{"formula": "2H-MoTe2", "case": "substitutional bismuth on the molybdenum site (Bi_Mo)", "xc": "HSE06 hybrid DFT", "minimum Bi–Te interatomic distance in charge state +1 [Å]": 2.91, "distance of the Bi atom from the lattice site, charge +1 [Å]": 0.14, "minimum Bi–Te interatomic distance in charge state 0 [Å]": 2.94, "distance of the Bi atom from the lattice site, charge 0 [Å]": 0.08, "minimum Bi–Te interatomic distance in charge state -1 [Å]": 2.92, "distance of the Bi atom from the lattice site, charge -1 [Å]": 0.30}